BaGeOTeSe (P212121) was studied in HSE06+D3, where its calculated band gap equals 2.8 eV.